Computed values

Formula & System & Theory & Remark & Forward activation barrier from the adsorbed reactant [eV] \\
\hline
reaction Ru(cymene)(chd)* → Ru(cyclo[C(CH(CH3)2)CHCHC(CH2)CHCH])(chd)* + H* on Ru(0001) & chd: 1,3-cyclohexadiene, cymene: p-cymene & RPBE//rev-vdW-DF2 & the reactant is unbound in this method, so this means little & 0.42 \\